{"compound": "α-cristobalite SiO2(101) with 4.9 Si-H per nm²", "system": "reaction Si-H* + aniline → Si-NHPh* + H2, 1.63 nm² cell, gas at 10 Pa", "method": "transition-state theory on optB88-vdW//r²SCAN+rVV10", "remark": "r2SCAN+rVV10 missed its lab check on sticking probabilities", "log10 of the net rate per site in s⁻¹, ignoring competing reactions (150 °C)": -16.3, "log10 of the net rate per site in s⁻¹, ignoring competing reactions (250 °C)": -13.3, "log10 of the net rate per site in s⁻¹, ignoring competing reactions (350 °C)": -11.2, "log10 of the net rate per site in s⁻¹, ignoring competing reactions (450 °C)": -9.7}
{"compound": "monolayer NbOI2 in the NbOI2-type structure", "system": "biaxial strain of -4%, optimized from a polar starting geometry", "method": "PBEsol", "remark": "not checked against measurements; it has no polar well", "valence band maximum relative to the vacuum above [eV]": -4.895, "conduction band minimum relative to the vacuum above [eV]": -4.496}
{"compound": "amorphous In-Ga-Zn oxide (In:Ga:Zn = 10:1:1)", "system": "O atom (bonded to 3 In; 1.92 Å from the defect) at interstitial H (charge -1; as a hydroxyl; nearest metals Ga at 2.4 Å, In at 2.8 Å, In at 3.0 Å, In at 3.1 Å and In at 3.1 Å)", "method": "LAK on r²SCAN geometries", "remark": "such values missed their lab check; a learned potential made the glass; metals trap two of the electrons, and in HSE06 such forms are almost never as stable as charge +1; includes a lasting rearrangement of the glass", "quadrupole coupling C_Q of ¹⁷O [MHz]": 3.41}
{"compound": "H2S adsorbed on bare α-Al2O3(1-102)", "system": "coverage 0.82 per nm², reacted: split into SH (on Al) and H (on O), 1 S-H bond opened", "method": "RPBE-D3//r²SCAN+rVV10", "remark": "not checked against measurements; other products may be lower", "reactive adsorption energy from the gas (negative if exothermic) [eV]": -1.34}
{"compound": "wz-GaN:Zn,Nb with 8.33% Zn and 4.17% Nb as percentages of all cation sites", "system": "fully relaxed Ga42Zn4Nb2N48 supercell, one special quasi-random structure", "method": "r²SCAN+rVV10", "effective coordination number of Ga": 4.0, "mean bond length of Ga [Å]": 1.945, "effective coordination number of Zn": 4.0, "mean bond length of Zn [Å]": 2.019, "effective coordination number of Nb": 3.9, "mean bond length of Nb [Å]": 1.946}
{"compound": "initially unpassivated copper (110) surface with sulfur adsorbed to an areal density of 16.7 atoms/nm²", "system": "reaction 1/2 S2(g) → S(surface), 0.72 nm^2 surface supercell", "method": "rev-vdW-DF2//r²SCAN+rVV10", "remark": "r2SCAN+rVV10 missed its lab check; a rebuilt layer, which a real surface needn't reach", "mean reaction energy (from zero up to this coverage) [eV]": -1.57, "mean reaction energy (from 11.2 per nm² up to this coverage) [eV]": -1.20}
{"compound": "gas-phase bond fission of LaO(OH) yielding La(OH) + O", "method": "CCSD(T)//ωB97X-D3(BJ)", "remark": "not checked against measurements", "bond dissociation energy at 0 K [eV]": 7.13}
{"compound": "P42/nmc tetragonal ZrO2, Dy on 6.25% of cation sites, compensating O vacancies on 1.56% of O sites", "system": "fully relaxed Zr30Dy2O63 supercell, one special quasi-random structure", "method": "r²SCAN+rVV10", "remark": "not checked against measurements", "shortest edge of the pseudocubic cell [Å]": 5.099, "middle edge of the pseudocubic cell [Å]": 5.106, "longest edge of the pseudocubic cell [Å]": 5.184}
{"compound": "Hf0.5Zr0.5O2:Sr (Pca2₁, 9.38% cation-site substitution, 4.69% of O sites vacant for charge balance)", "system": "fully relaxed Zr15Hf14Sr3O61 supercell, one special quasi-random structure", "method": "r2SCAN", "remark": "not checked against measurements", "mean optical permittivity": 4.66}
{"compound": "substitutional N at the O site in low-density amorphous InGaZnO4 (ρ = 5.53 g/cm³)", "system": "at an O site originally bonded to Ga at 1.88 Å, Zn at 1.99 Å, Ga at 2.02 Å, In at 2.31 Å", "method": "r2SCAN", "remark": "a learned potential made the glass; not checked against measurements, and a related check on crystals missed; one site in one model", "transition level above valence band (+1/-1) [eV]": 0.70}
{"compound": "V_O near the SiO2/Si(001) interface, model 3", "system": "at a depth of 2.7 Å in amorphous SiO2 from interface 1, 2-fold coordinated by Si", "method": "HISS", "remark": "one site in one model; one charge is only metastable; the same calculation in HSE06 missed its lab check", "transition level above valence band of Si (+1/0) [eV]": -3.16}
{"compound": "gaseous GeCl2(OiPr)", "system": "name: dichloro(isopropoxo)germanium", "method": "ωB97X-D3(BJ)", "Hirshfeld spin population on the isopropoxo ligand": 0.15}